ZnInAlSe4 (I-4) / DFT-LDA / Debye temperature from elastic wave velocities: 245.1 K